Relaxed structures from a DFT study of Ru(CH3NC(CH3)NCH2)(Me-amd) adsorbed on Ru(10-15)

They can include metastable forms and reference structures, such as a clean host or a free molecule. Learned potentials proposed many of the starting structures, and made any amorphous part.

A slab (C8H17N4Ru101), relaxed in rev-vdW-DF2 with the first 50 atoms held:
130
Lattice="14.2115 0 0 -6.4626 11.9131 0 0 0 25" pbc="T T F"
Ru 7.378 0.919 6
Ru 6.086 3.301 6
Ru 4.793 5.684 6
Ru 3.501 8.067 6
Ru 2.208 10.449 6
Ru 0.273 0.148 6.134
Ru -1.02 2.53 6.134
Ru -2.312 4.913 6.134
Ru -3.605 7.296 6.134
Ru -4.897 9.678 6.134
Ru 4.793 1.058 6.803
Ru 3.501 3.441 6.803
Ru 2.208 5.824 6.803
Ru 0.916 8.206 6.803
Ru -0.377 10.589 6.803
Ru 11.899 0.287 6.937
Ru 10.607 2.67 6.937
Ru 9.314 5.053 6.937
Ru 8.022 7.435 6.937
Ru 6.729 9.818 6.937
Ru 2.208 1.198 7.607
Ru 0.916 3.581 7.607
Ru -0.377 5.963 7.607
Ru -1.669 8.346 7.607
Ru -2.962 10.729 7.607
Ru 9.314 0.427 7.741
Ru 8.022 2.81 7.741
Ru 6.729 5.192 7.741
Ru 5.437 7.575 7.741
Ru 4.144 9.957 7.741
Ru -0.377 1.338 8.411
Ru -1.669 3.72 8.411
Ru -2.962 6.103 8.411
Ru -4.254 8.485 8.411
Ru -5.547 10.868 8.411
Ru 6.729 0.567 8.544
Ru 5.437 2.949 8.544
Ru 4.144 5.332 8.544
Ru 2.852 7.714 8.544
Ru 1.559 10.097 8.544
Ru 11.25 1.477 9.214
Ru 9.957 3.86 9.214
Ru 8.665 6.242 9.214
Ru 7.372 8.625 9.214
Ru 6.08 11.008 9.214
Ru 4.144 0.706 9.348
Ru 2.852 3.089 9.348
Ru 1.559 5.471 9.348
Ru 0.267 7.854 9.348
Ru -1.026 10.237 9.348
Ru 8.676 1.625 10.021
Ru 7.379 4.001 10.021
Ru 6.095 6.387 10.021
Ru 4.8 8.772 10.022
Ru 3.494 11.149 10.024
Ru 1.566 0.855 10.12
Ru 0.274 3.227 10.116
Ru -1.025 5.615 10.119
Ru -2.321 7.99 10.115
Ru -3.606 10.374 10.127
Ru 6.079 1.754 10.796
Ru 4.784 4.14 10.789
Ru 3.489 6.512 10.798
Ru 2.193 8.906 10.786
Ru 0.904 11.303 10.78
Ru 13.169 0.98 10.933
Ru 11.872 3.358 10.934
Ru 10.585 5.75 10.933
Ru 9.291 8.123 10.927
Ru 7.996 10.505 10.933
Ru 2.159 4.261 11.639
Ru 0.873 6.647 11.601
Ru -0.368 9.061 11.589
Ru -1.704 11.423 11.63
Ru 10.581 1.106 11.745
Ru 3.487 1.878 11.655
Ru 5.398 10.647 11.75
Ru 9.283 3.491 11.754
Ru 7.994 5.878 11.764
Ru 6.699 8.263 11.755
Ru 0.862 2.014 12.341
Ru -0.424 4.404 12.33
Ru -4.313 11.546 12.334
Ru -1.701 6.757 12.391
Ru -3.005 9.197 12.402
Ru 7.963 1.267 12.479
Ru 6.66 3.602 12.489
Ru 5.395 6.001 12.476
Ru 4.13 8.401 12.458
Ru 2.77 10.755 12.492
Ru 12.585 2.205 13.085
Ru 11.291 4.588 13.08
Ru 9.973 6.96 13.09
Ru 8.716 9.349 13.082
Ru 7.408 11.733 13.084
Ru 4.183 3.83 13.217
Ru 5.454 1.398 13.307
Ru 2.86 6.181 13.28
Ru 1.526 8.576 13.269
Ru 0.275 10.918 13.296
Ru -1.041 8.863 14.021
N 1.784 7.36 14.94
N 4.556 0.603 15.047
H 3.287 2.278 15.06
C 3.124 6.955 15.221
N -0.475 10.653 15.225
H 2.44 0.736 15.262
H 3.81 7.804 15.316
N -0.491 7.409 15.379
C 3.355 1.291 15.541
C 0.684 6.821 15.563
C -1.593 11.386 15.637
H -1.941 5.89 15.746
H 1.327 9.832 15.936
H 3.266 6.208 16.011
H -2.501 7.557 15.952
C -1.645 6.888 16.117
H -0.038 4.912 16.214
H 1.724 5.041 16.201
C 0.481 10.406 16.329
C 0.802 5.59 16.42
H -3.471 10.773 16.471
H 3.387 1.428 16.634
H 0.853 11.368 16.718
C -2.415 10.837 16.775
H -2.076 9.834 17.053
H -1.439 6.836 17.2
H 0.023 9.836 17.155
H 0.786 5.834 17.495
H -2.367 11.485 17.666

A slab (C8H17N4Ru101), relaxed in rev-vdW-DF2 with the first 50 atoms held:
130
Lattice="14.2115 0 0 -6.4626 11.9131 0 0 0 25" pbc="T T F"
Ru 7.378 0.919 6
Ru 6.086 3.301 6
Ru 4.793 5.684 6
Ru 3.501 8.067 6
Ru 2.208 10.449 6
Ru 0.273 0.148 6.134
Ru -1.02 2.53 6.134
Ru -2.312 4.913 6.134
Ru -3.605 7.296 6.134
Ru -4.897 9.678 6.134
Ru 4.793 1.058 6.803
Ru 3.501 3.441 6.803
Ru 2.208 5.824 6.803
Ru 0.916 8.206 6.803
Ru -0.377 10.589 6.803
Ru 11.899 0.287 6.937
Ru 10.607 2.67 6.937
Ru 9.314 5.053 6.937
Ru 8.022 7.435 6.937
Ru 6.729 9.818 6.937
Ru 2.208 1.198 7.607
Ru 0.916 3.581 7.607
Ru -0.377 5.963 7.607
Ru -1.669 8.346 7.607
Ru -2.962 10.729 7.607
Ru 9.314 0.427 7.741
Ru 8.022 2.81 7.741
Ru 6.729 5.192 7.741
Ru 5.437 7.575 7.741
Ru 4.144 9.957 7.741
Ru -0.377 1.338 8.411
Ru -1.669 3.72 8.411
Ru -2.962 6.103 8.411
Ru -4.254 8.485 8.411
Ru -5.547 10.868 8.411
Ru 6.729 0.567 8.544
Ru 5.437 2.949 8.544
Ru 4.144 5.332 8.544
Ru 2.852 7.714 8.544
Ru 1.559 10.097 8.544
Ru 11.25 1.477 9.214
Ru 9.957 3.86 9.214
Ru 8.665 6.242 9.214
Ru 7.372 8.625 9.214
Ru 6.08 11.008 9.214
Ru 4.144 0.706 9.348
Ru 2.852 3.089 9.348
Ru 1.559 5.471 9.348
Ru 0.267 7.854 9.348
Ru -1.026 10.237 9.348
Ru 8.676 1.625 10.021
Ru 7.38 4.001 10.021
Ru 6.095 6.387 10.021
Ru 4.8 8.772 10.022
Ru 3.494 11.149 10.024
Ru 1.566 0.855 10.12
Ru 0.274 3.227 10.117
Ru -1.025 5.615 10.119
Ru -2.321 7.99 10.115
Ru -3.606 10.374 10.127
Ru 6.079 1.754 10.796
Ru 4.784 4.14 10.789
Ru 3.489 6.513 10.796
Ru 2.193 8.906 10.786
Ru 0.904 11.303 10.78
Ru 13.169 0.981 10.933
Ru 11.872 3.358 10.934
Ru 10.585 5.75 10.933
Ru 9.291 8.123 10.927
Ru 7.996 10.505 10.933
Ru 2.16 4.261 11.64
Ru 0.873 6.647 11.602
Ru -0.368 9.061 11.589
Ru -1.704 11.422 11.63
Ru 10.581 1.106 11.745
Ru 3.487 1.878 11.654
Ru 5.398 10.647 11.75
Ru 9.283 3.491 11.754
Ru 7.994 5.878 11.764
Ru 6.698 8.263 11.755
Ru 0.862 2.014 12.341
Ru -0.424 4.404 12.331
Ru -4.313 11.546 12.334
Ru -1.701 6.757 12.392
Ru -3.006 9.197 12.402
Ru 7.963 1.266 12.479
Ru 6.66 3.603 12.489
Ru 5.393 6.001 12.476
Ru 4.129 8.401 12.458
Ru 2.77 10.755 12.492
Ru 12.585 2.205 13.085
Ru 11.291 4.589 13.08
Ru 9.973 6.96 13.09
Ru 8.715 9.349 13.082
Ru 7.409 11.733 13.084
Ru 4.183 3.83 13.217
Ru 5.454 1.398 13.307
Ru 2.859 6.181 13.279
Ru 1.526 8.575 13.27
Ru 0.275 10.919 13.296
Ru -1.041 8.864 14.02
N 1.781 7.374 14.949
N 4.553 0.604 15.046
H 3.285 2.28 15.058
C 3.116 6.95 15.225
N -0.478 10.654 15.225
H 2.437 0.738 15.26
H 3.815 7.788 15.322
N -0.495 7.416 15.385
C 3.352 1.293 15.539
C 0.684 6.842 15.583
C -1.597 11.387 15.635
H -1.952 5.911 15.777
H -2.506 7.583 15.945
H 1.323 9.835 15.939
H 3.248 6.196 16.01
H 1.63 4.982 16.098
C -1.653 6.915 16.13
C 0.476 10.409 16.33
H -0.088 5.053 16.5
C 0.837 5.64 16.476
H -3.477 10.771 16.463
H 3.384 1.43 16.632
H 0.847 11.372 16.719
C -2.422 10.837 16.77
H -2.082 9.834 17.05
H -1.455 6.886 17.215
H 0.017 9.839 17.157
H 1.09 5.929 17.51
H -2.377 11.485 17.661

A slab (C8H17N4Ru101), relaxed in rev-vdW-DF2 with the first 50 atoms held:
130
Lattice="14.2115 0 0 -6.4626 11.9131 0 0 0 25" pbc="T T F"
Ru 7.378 0.919 6
Ru 6.086 3.301 6
Ru 4.793 5.684 6
Ru 3.501 8.067 6
Ru 2.208 10.449 6
Ru 0.273 0.148 6.134
Ru -1.02 2.53 6.134
Ru -2.312 4.913 6.134
Ru -3.605 7.296 6.134
Ru -4.897 9.678 6.134
Ru 4.793 1.058 6.803
Ru 3.501 3.441 6.803
Ru 2.208 5.824 6.803
Ru 0.916 8.206 6.803
Ru -0.377 10.589 6.803
Ru 11.899 0.287 6.937
Ru 10.607 2.67 6.937
Ru 9.314 5.053 6.937
Ru 8.022 7.435 6.937
Ru 6.729 9.818 6.937
Ru 2.208 1.198 7.607
Ru 0.916 3.581 7.607
Ru -0.377 5.963 7.607
Ru -1.669 8.346 7.607
Ru -2.962 10.729 7.607
Ru 9.314 0.427 7.741
Ru 8.022 2.81 7.741
Ru 6.729 5.192 7.741
Ru 5.437 7.575 7.741
Ru 4.144 9.957 7.741
Ru -0.377 1.338 8.411
Ru -1.669 3.72 8.411
Ru -2.962 6.103 8.411
Ru -4.254 8.485 8.411
Ru -5.547 10.868 8.411
Ru 6.729 0.567 8.544
Ru 5.437 2.949 8.544
Ru 4.144 5.332 8.544
Ru 2.852 7.714 8.544
Ru 1.559 10.097 8.544
Ru 11.25 1.477 9.214
Ru 9.957 3.86 9.214
Ru 8.665 6.242 9.214
Ru 7.372 8.625 9.214
Ru 6.08 11.008 9.214
Ru 4.144 0.706 9.348
Ru 2.852 3.089 9.348
Ru 1.559 5.471 9.348
Ru 0.267 7.854 9.348
Ru -1.026 10.237 9.348
Ru 8.673 1.62 10.008
Ru 7.381 4.003 10.01
Ru 6.094 6.386 10.019
Ru 4.787 8.775 9.983
Ru 3.506 11.162 10.012
Ru 1.567 0.854 10.122
Ru 0.273 3.236 10.117
Ru -1.009 5.623 10.12
Ru -2.314 8.004 10.13
Ru -3.608 10.377 10.121
Ru 6.081 1.756 10.797
Ru 4.789 4.129 10.791
Ru 3.479 6.49 10.783
Ru 2.185 8.901 10.797
Ru 0.9 11.287 10.794
Ru 13.174 0.977 10.939
Ru 11.877 3.37 10.936
Ru 10.588 5.739 10.936
Ru 9.291 8.126 10.935
Ru 8.03 10.503 10.938
Ru 2.168 4.26 11.644
Ru 10.602 1.141 11.726
Ru 3.472 1.885 11.651
Ru 9.291 3.498 11.747
Ru 8.007 5.877 11.733
Ru 0.885 6.657 11.657
Ru 6.694 8.265 11.727
Ru -0.414 9.03 11.651
Ru 5.415 10.662 11.722
Ru -1.701 11.411 11.667
Ru 0.874 2.028 12.338
Ru -0.417 4.401 12.334
Ru -1.721 6.789 12.338
Ru -4.286 11.581 12.34
Ru -3.017 9.169 12.351
Ru 7.968 1.245 12.468
Ru 6.687 3.614 12.474
Ru 5.415 5.963 12.452
Ru 4.108 8.344 12.454
Ru 2.856 10.796 12.489
Ru 12.579 2.234 13.09
Ru 11.29 4.588 13.093
Ru 10.006 6.956 13.087
Ru 7.43 11.741 13.13
Ru 5.484 1.428 13.235
Ru 4.199 3.782 13.226
Ru 8.623 9.33 13.186
Ru 0.289 10.984 13.233
Ru 2.922 6.184 13.262
Ru 1.639 8.642 13.28
Ru 5.711 9.738 14.156
N 3.735 10.577 14.417
N 4.185 8.391 14.569
N 7.49 8.852 14.828
C 3.089 9.312 14.816
H 10.575 0.668 14.858
H 7.302 6.774 14.949
C 4.025 7.006 14.932
H 5.01 6.536 15.068
N 7.11 11.079 15.052
C 8.123 10.056 15.195
C 3.59 11.726 15.313
H 8.993 0.101 15.428
C 7.621 7.613 15.586
H 3.407 6.853 15.835
H 12.613 0.839 15.872
H 8.667 7.438 15.89
H -4.293 9.346 16.127
H -4.468 11.106 16.113
C 13.388 0.115 16.151
C 2.436 9.253 16.182
C -5.018 10.162 16.238
H 0.106 0.673 16.348
H 1.884 8.312 16.314
H 1.715 10.072 16.295
H 4.021 11.516 16.309
H 6.987 7.654 16.49
H 3.188 9.328 16.991
H 6.613 11.508 17.075
H -5.432 10.132 17.263

A slab (C8H17N4Ru101), relaxed in rev-vdW-DF2 with the first 50 atoms held:
130
Lattice="14.2115 0 0 -6.4626 11.9131 0 0 0 25" pbc="T T F"
Ru 7.378 0.919 6
Ru 6.086 3.301 6
Ru 4.793 5.684 6
Ru 3.501 8.067 6
Ru 2.208 10.449 6
Ru 0.273 0.148 6.134
Ru -1.02 2.53 6.134
Ru -2.312 4.913 6.134
Ru -3.605 7.296 6.134
Ru -4.897 9.678 6.134
Ru 4.793 1.058 6.803
Ru 3.501 3.441 6.803
Ru 2.208 5.824 6.803
Ru 0.916 8.206 6.803
Ru -0.377 10.589 6.803
Ru 11.899 0.287 6.937
Ru 10.607 2.67 6.937
Ru 9.314 5.053 6.937
Ru 8.022 7.435 6.937
Ru 6.729 9.818 6.937
Ru 2.208 1.198 7.607
Ru 0.916 3.581 7.607
Ru -0.377 5.963 7.607
Ru -1.669 8.346 7.607
Ru -2.962 10.729 7.607
Ru 9.314 0.427 7.741
Ru 8.022 2.81 7.741
Ru 6.729 5.192 7.741
Ru 5.437 7.575 7.741
Ru 4.144 9.957 7.741
Ru -0.377 1.338 8.411
Ru -1.669 3.72 8.411
Ru -2.962 6.103 8.411
Ru -4.254 8.485 8.411
Ru -5.547 10.868 8.411
Ru 6.729 0.567 8.544
Ru 5.437 2.949 8.544
Ru 4.144 5.332 8.544
Ru 2.852 7.714 8.544
Ru 1.559 10.097 8.544
Ru 11.25 1.477 9.214
Ru 9.957 3.86 9.214
Ru 8.665 6.242 9.214
Ru 7.372 8.625 9.214
Ru 6.08 11.008 9.214
Ru 4.144 0.706 9.348
Ru 2.852 3.089 9.348
Ru 1.559 5.471 9.348
Ru 0.267 7.854 9.348
Ru -1.026 10.237 9.348
Ru 8.678 1.609 10.022
Ru 7.374 4.006 10.015
Ru 6.091 6.387 10.014
Ru 4.797 8.769 10.009
Ru 3.503 11.149 10.008
Ru 1.569 0.845 10.116
Ru 0.283 3.226 10.114
Ru -1.021 5.615 10.126
Ru -2.311 7.99 10.122
Ru -3.61 10.383 10.111
Ru 6.075 1.758 10.81
Ru 4.784 4.136 10.789
Ru 3.485 6.528 10.794
Ru 2.204 8.906 10.791
Ru 0.917 11.291 10.794
Ru 13.167 0.984 10.937
Ru 11.887 3.365 10.94
Ru 10.6 5.736 10.925
Ru 9.307 8.134 10.938
Ru 7.994 10.512 10.924
Ru 3.478 1.876 11.649
Ru 2.179 4.265 11.65
Ru 0.877 6.649 11.646
Ru -1.71 11.413 11.634
Ru 10.586 1.101 11.746
Ru 9.347 3.435 11.725
Ru 8.001 5.95 11.748
Ru 6.731 8.268 11.73
Ru -0.41 9.017 11.65
Ru 5.42 10.647 11.75
Ru 0.87 2.007 12.338
Ru -0.377 4.395 12.333
Ru -1.718 6.777 12.345
Ru -2.975 9.205 12.319
Ru -4.302 11.536 12.337
Ru 7.98 1.244 12.528
Ru 5.338 6.039 12.463
Ru 4.091 8.393 12.472
Ru 2.821 10.759 12.46
Ru 6.666 3.681 12.554
Ru 12.599 2.221 13.09
Ru 11.261 4.542 13.108
Ru 9.947 6.963 13.148
Ru 7.388 11.741 13.094
Ru 4.113 3.822 13.225
Ru 2.879 6.203 13.23
Ru 1.603 8.571 13.223
Ru 8.794 9.339 13.163
Ru 0.275 10.865 13.215
Ru 5.524 1.452 13.341
Ru 8.765 4.659 13.8
N 7.312 1.395 14.569
N 6.963 3.787 14.639
C 6.567 2.477 15.049
H 6.623 5.843 14.954
H 1.575 11.358 14.984
N 9.6 7.363 15.097
C 9.136 8.72 15.188
H 5.212 4.839 15.336
C 6.322 4.879 15.393
C 7.718 0.361 15.531
H -4.295 9.422 15.529
N 9.478 5.145 15.681
H 8.211 8.826 15.782
C 9.488 6.434 16.049
H 8.617 0.703 16.077
H 9.647 3.128 16.175
H 6.937 0.089 16.254
H 5.376 1.339 16.446
C 5.857 2.323 16.379
H 5.065 3.07 16.493
H 6.627 4.86 16.455
C 9.592 4.098 16.687
H 6.554 2.425 17.233
H 10.508 4.209 17.291
H 8.726 4.079 17.376
C 9.396 6.828 17.496
H 9.45 7.916 17.605
H 8.457 6.472 17.95
H 10.223 6.378 18.066

A slab (C8H17N4Ru101), relaxed in rev-vdW-DF2 with the first 50 atoms held:
130
Lattice="14.2115 0 0 -6.4626 11.9131 0 0 0 25" pbc="T T F"
Ru 7.378 0.919 6
Ru 6.086 3.301 6
Ru 4.793 5.684 6
Ru 3.501 8.067 6
Ru 2.208 10.449 6
Ru 0.273 0.148 6.134
Ru -1.02 2.53 6.134
Ru -2.312 4.913 6.134
Ru -3.605 7.296 6.134
Ru -4.897 9.678 6.134
Ru 4.793 1.058 6.803
Ru 3.501 3.441 6.803
Ru 2.208 5.824 6.803
Ru 0.916 8.206 6.803
Ru -0.377 10.589 6.803
Ru 11.899 0.287 6.937
Ru 10.607 2.67 6.937
Ru 9.314 5.053 6.937
Ru 8.022 7.435 6.937
Ru 6.729 9.818 6.937
Ru 2.208 1.198 7.607
Ru 0.916 3.581 7.607
Ru -0.377 5.963 7.607
Ru -1.669 8.346 7.607
Ru -2.962 10.729 7.607
Ru 9.314 0.427 7.741
Ru 8.022 2.81 7.741
Ru 6.729 5.192 7.741
Ru 5.437 7.575 7.741
Ru 4.144 9.957 7.741
Ru -0.377 1.338 8.411
Ru -1.669 3.72 8.411
Ru -2.962 6.103 8.411
Ru -4.254 8.485 8.411
Ru -5.547 10.868 8.411
Ru 6.729 0.567 8.544
Ru 5.437 2.949 8.544
Ru 4.144 5.332 8.544
Ru 2.852 7.714 8.544
Ru 1.559 10.097 8.544
Ru 11.25 1.477 9.214
Ru 9.957 3.86 9.214
Ru 8.665 6.242 9.214
Ru 7.372 8.625 9.214
Ru 6.08 11.008 9.214
Ru 4.144 0.706 9.348
Ru 2.852 3.089 9.348
Ru 1.559 5.471 9.348
Ru 0.267 7.854 9.348
Ru -1.026 10.237 9.348
Ru 8.665 1.622 10.008
Ru 7.384 4.005 10.011
Ru 6.083 6.377 10.01
Ru 4.783 8.766 9.995
Ru 3.486 11.156 10.01
Ru 1.565 0.84 10.124
Ru 0.274 3.237 10.116
Ru -1.014 5.622 10.115
Ru -2.311 7.994 10.121
Ru -3.603 10.379 10.134
Ru 6.085 1.751 10.801
Ru 4.782 4.125 10.799
Ru 3.499 6.5 10.773
Ru 2.204 8.906 10.799
Ru 0.911 11.28 10.817
Ru 13.179 0.985 10.932
Ru 11.878 3.367 10.936
Ru 10.581 5.747 10.941
Ru 8.014 10.511 10.931
Ru 9.29 8.139 10.953
Ru 2.174 4.24 11.622
Ru 0.887 6.653 11.64
Ru 10.593 1.14 11.701
Ru 3.467 1.876 11.66
Ru 7.993 5.888 11.74
Ru 6.707 8.234 11.739
Ru -0.414 9.037 11.663
Ru 5.39 10.736 11.687
Ru -1.691 11.404 11.666
Ru 9.289 3.499 11.754
Ru 0.885 2.052 12.322
Ru -0.422 4.404 12.329
Ru -1.714 6.779 12.338
Ru -2.978 9.156 12.342
Ru -4.289 11.538 12.34
Ru 7.971 1.24 12.477
Ru 6.685 3.615 12.474
Ru 5.41 5.96 12.469
Ru 4.08 8.341 12.539
Ru 2.884 10.789 12.557
Ru 12.591 2.24 13.085
Ru 11.287 4.59 13.091
Ru 10.007 6.973 13.098
Ru 7.381 11.722 13.136
Ru 5.484 1.419 13.238
Ru 4.201 3.783 13.237
Ru 2.865 6.147 13.232
Ru 8.565 9.299 13.161
Ru 1.628 8.581 13.258
Ru 0.307 10.97 13.252
Ru 5.996 9.562 13.834
N 4.12 10.685 14.431
H 10.926 0.838 14.49
N 3.411 8.455 14.524
C 3.438 7.093 15.034
C 4.167 9.493 15.13
C 10.753 0.008 15.198
N 7.69 9.488 15.19
N -6.291 11.789 15.174
H 0.032 1.953 15.349
H 4.433 6.788 15.401
H 7.245 7.457 15.408
H 1.685 1.335 15.507
H 9.824 0.232 15.753
C 0.63 1.129 15.767
H 2.657 6.911 15.796
C 8.195 10.641 15.761
H 5.143 11.878 15.893
C 7.737 8.25 15.985
H 8.771 7.92 16.184
C 4.302 9.451 16.631
H 0.511 1.138 16.862
H 7.209 8.372 16.947
H -4.467 9.689 16.886
H 4.51 8.427 16.962
H 5.106 10.105 16.99
C -5.165 10.531 16.994
H 3.356 9.776 17.102
H -4.579 11.438 17.168
H 8.433 10.334 17.889

A slab (C8H17N4Ru101), relaxed in rev-vdW-DF2 with the first 50 atoms held:
130
Lattice="14.2115 0 0 -6.4626 11.9131 0 0 0 25" pbc="T T F"
Ru 7.378 0.919 6
Ru 6.086 3.301 6
Ru 4.793 5.684 6
Ru 3.501 8.067 6
Ru 2.208 10.449 6
Ru 0.273 0.148 6.134
Ru -1.02 2.53 6.134
Ru -2.312 4.913 6.134
Ru -3.605 7.296 6.134
Ru -4.897 9.678 6.134
Ru 4.793 1.058 6.803
Ru 3.501 3.441 6.803
Ru 2.208 5.824 6.803
Ru 0.916 8.206 6.803
Ru -0.377 10.589 6.803
Ru 11.899 0.287 6.937
Ru 10.607 2.67 6.937
Ru 9.314 5.053 6.937
Ru 8.022 7.435 6.937
Ru 6.729 9.818 6.937
Ru 2.208 1.198 7.607
Ru 0.916 3.581 7.607
Ru -0.377 5.963 7.607
Ru -1.669 8.346 7.607
Ru -2.962 10.729 7.607
Ru 9.314 0.427 7.741
Ru 8.022 2.81 7.741
Ru 6.729 5.192 7.741
Ru 5.437 7.575 7.741
Ru 4.144 9.957 7.741
Ru -0.377 1.338 8.411
Ru -1.669 3.72 8.411
Ru -2.962 6.103 8.411
Ru -4.254 8.485 8.411
Ru -5.547 10.868 8.411
Ru 6.729 0.567 8.544
Ru 5.437 2.949 8.544
Ru 4.144 5.332 8.544
Ru 2.852 7.714 8.544
Ru 1.559 10.097 8.544
Ru 11.25 1.477 9.214
Ru 9.957 3.86 9.214
Ru 8.665 6.242 9.214
Ru 7.372 8.625 9.214
Ru 6.08 11.008 9.214
Ru 4.144 0.706 9.348
Ru 2.852 3.089 9.348
Ru 1.559 5.471 9.348
Ru 0.267 7.854 9.348
Ru -1.026 10.237 9.348
Ru 8.663 1.615 10.026
Ru 7.366 4 10.005
Ru 6.087 6.389 10.012
Ru 4.797 8.765 10.011
Ru 3.495 11.15 10.014
Ru 1.569 0.848 10.11
Ru 0.268 3.232 10.119
Ru -1.017 5.611 10.123
Ru -2.309 8.002 10.108
Ru -3.604 10.38 10.107
Ru 6.089 1.761 10.808
Ru 4.788 4.14 10.8
Ru 3.494 6.519 10.799
Ru 2.203 8.903 10.797
Ru 0.917 11.292 10.811
Ru 13.178 0.981 10.933
Ru 11.889 3.371 10.926
Ru 10.597 5.753 10.929
Ru 9.29 8.123 10.935
Ru 7.998 10.508 10.935
Ru 3.474 1.883 11.642
Ru 2.173 4.266 11.649
Ru 0.885 6.646 11.645
Ru -1.695 11.418 11.598
Ru 9.264 3.561 11.74
Ru 8 5.876 11.737
Ru -0.408 9.035 11.652
Ru 5.406 10.643 11.736
Ru 10.623 1.054 11.761
Ru 6.704 8.261 11.754
Ru 0.921 2.01 12.316
Ru -0.403 4.42 12.325
Ru -1.697 6.822 12.329
Ru -3.011 9.166 12.324
Ru -4.305 11.544 12.324
Ru 6.655 3.633 12.491
Ru 5.389 6.002 12.475
Ru 4.093 8.387 12.475
Ru 2.806 10.726 12.489
Ru 7.992 1.229 12.719
Ru 12.574 2.178 13.147
Ru 11.275 4.618 13.122
Ru 10.017 6.987 13.086
Ru 8.704 9.349 13.088
Ru 7.439 11.73 13.082
Ru 4.176 3.816 13.235
Ru 2.892 6.191 13.235
Ru 1.598 8.559 13.231
Ru 5.379 1.475 13.269
Ru 0.28 10.842 13.274
Ru 10.103 2.442 13.784
N 5.849 0.127 14.847
N 7.969 1.029 14.811
H -2.557 11.277 14.905
N 11.015 3.886 15.149
N -1.244 2.647 15.166
H 0.289 1.248 15.398
C 9.173 1.533 15.391
H 9.108 4.714 15.396
C 7.004 0.477 15.52
H 0.84 2.931 15.478
H 9.901 0.729 15.628
C -1.74 11.48 15.61
C 12.231 3.576 15.733
C 0.021 2.248 15.773
C 10.06 4.676 15.943
H 10.403 5.715 16.088
H -1.469 10.529 16.097
H 8.992 2.177 16.267
H 4.367 0.283 16.37
H -0.043 2.199 16.872
H 9.879 4.22 16.933
H -1.886 5.37 16.905
C 7.122 0.242 16.994
C -1.541 4.33 16.958
H -0.449 4.338 17.049
H 8.161 0.341 17.326
H 0.3 11.15 17.252
H 6.504 0.966 17.551
H -1.961 3.887 17.877
